First-principles data

When Sn<sub>6</sub>Ru<sub>5</sub>Co (space group C2/m, monoclinic) is calculated with HSE06 hybrid DFT (remark: doubtful: the run may have ended in a false, metastable or unconverged electronic or spin state), the electronic density of states near the Fermi level (within about 0.4 eV) is 0.347 states/eV per atom, the spin polarization around the Fermi energy is -29.32 % and the maximum local spin moment is 1.899 μ_B.